Simulation summary

At the DFT-r2SCAN level, trigonal Co₃GeMn₂ (P3̄m1) shows a net magnetization of 1.50 μB/atom.

At the DD-RSH-CAM level, C6H13ClN2 (Cmc21) (at 2 GPa) shows a calculated Eg (direct) of 8.413 eV.

At the SevenNet-l3i5 (machine-learned potential) level, monoclinic Cu₂Se₅Sr₂Zr (C2/m) (+3% uniaxial deformation along [010], cell otherwise fixed) shows a total energy per atom referenced to zero strain of 6.782 meV atom⁻¹ and a longitudinal stress in uniaxial tension (+) or compression (−) of 2.964 GPa.

At the BEEF-vdW level, monoclinic Ge₆Se₅Te (C2/m) shows a calculated VBM–CBM gap of 0.37 eV.

According to DFT-r2SCAN, In3GaNAs3 (R3m) (at 2 GPa) has a V/N of 23.4 A^3/atom.

According to TASK, rock salt scandium monoselenide (Fm3̄m) (-3% isotropic strain within the (111) plane) has a D(E) averaged from about 0.2 eV below to about 0.2 eV above EF of 0.546 states/eV per atom and a mean carrier speed at the Fermi energy of 6.855 10⁵ m/s.

At the DFT-r2SCAN level, orthorhombic CaCo₂SiY (Imm2) shows a V/N of 18.0 A^3/atom.

According to DFT-r2SCAN, monoclinic CaCu₄MgSb₄Sr₂ (C2/m) (+0.5% isotropic strain within the (001) plane) has a maximum first-shell Mg–neighbour separation r_max of 3.228 Å and an out-of-plane strain normal to (001) of -0.294 %.

According to DFT-r2SCAN, Mo2CuCo5 (Amm2) has a RI at 193 nm of 0.987 and a 193 nm extinction coefficient of 2.260.

At the DFT-r2SCAN level, PbSnO3 (R-3) shows an elastic modulus C33 of 14.45 GPa, an elastic modulus C44 of 14.26 GPa, a Poisson's ratio (Voigt–Reuss–Hill average) of 0.236, a longitudinal wave velocity of the polycrystalline aggregate of 3.030 km s⁻¹, an aggregate shear-wave velocity VS of 1.781 km s⁻¹ and an elastic Debye temperature θD of 227.8 K.

At the DFT-HSE06 level, trigonal CaCl₆NaSb (P312) shows a calculated Eg (direct) of 4.242 eV.

According to v2-sregTM, Y4AsSb2Se (P2/m) has a D(E) averaged from about 0.4 eV below to about 0.4 eV above EF of 0.266 states/eV per atom.

At the revTPSS level, orthorhombic S₇TaY₃ (Cmcm) shows a calculated VBM–CBM gap of 0.91 eV.

At the SG4 level, Ir3Al (I4/mcm) (-1% biaxial strain in the (001) plane) shows a V/N of 13.7 A^3/atom.

According to DFT-PBEsol, In2GaAlSb4 (Amm2) (+0.5% biaxial strain in the (001) plane) (remark: without LO-TO splitting) has a top zone-centre optical mode of 296 cm⁻¹.

At the rev-vdW-DF2 level, orthorhombic MoNbS₈Ti₂ (Pmm2) shows a D(E) averaged from about 0.4 eV below to about 0.4 eV above EF of 0.499 states/eV per atom.

According to PET-OMat-S (machine-learned potential), tetragonal Co₄NiRuTi₄ (P4/mmm) has a minimum optical phonon frequency ω_min at the Γ point (imaginary modes negative) of 65.64 cm⁻¹.

At the PET-OMat-S (machine-learned potential) level, L12 Pd₃V (+4.5% uniaxial deformation along [001], cell otherwise fixed) shows a total energy per atom referenced to zero strain of 21.30 meV atom⁻¹ and a longitudinal stress in uniaxial tension (+) or compression (−) of 9.920 GPa.

According to PET-OMat-S (machine-learned potential), tetragonal Co₁₁NiRu₂Zn₂ (I4/mmm) (+1% isotropic strain within the (001) plane) has a total energy per atom referenced to zero strain of 1.412 meV atom⁻¹ and an average in-plane stress (tensile positive) of 1.831 GPa.

According to SevenNet-0 (machine-learned potential), rhombohedral Al₂AsIn₃P₄ (R3m) has an elastic modulus C44 of 19.57 GPa, a Poisson's ratio (Voigt–Reuss–Hill average) of 0.320, a Vickers hardness (empirical model) of 3.723 GPa, a longitudinal wave velocity of the polycrystalline aggregate of 4.815 km s⁻¹, an aggregate shear-wave velocity VS of 2.476 km s⁻¹ and an elastic Debye temperature θD of 283.6 K.

According to r2SCAN+D3(BJ)-ATM, triclinic C₈H₂₆Al₂N₄ (P1̄) (+1% isotropic strain within the (001) plane) has a hole effective mass mh* harmonically averaged over directions of 3.126 m_0, a total energy per atom referenced to zero strain of 0.100 meV atom⁻¹ and an average in-plane stress (tensile positive) of 0.190 GPa.

According to DFT-PBEsol, Ni4Cu3Ag2 (Imm2) has an E_form of 0.15 eV/atom.

According to PET-OMat-S (machine-learned potential), NbCo2B4 (Immm) (on the lattice of CrCo2B4) has an incompressibility of 451 GPa.

According to DFT-r2SCAN, LiTaPt2 (P4/mmm) (remark: doubtful) has a mean carrier speed at the Fermi energy of 5.795 10⁵ m/s.